compound, space group, method, elastic constant C44 [GPa], elastic constant C55 [GPa], elastic constant C66 [GPa], elastic constant C15 [GPa], elastic constant C25 [GPa], elastic constant C35 [GPa]
C4H14N2O6S2Zn, C2/c, r2SCAN+rVV10, 8.7, 17.5, 3.7, -7.8, -7.9, -9.6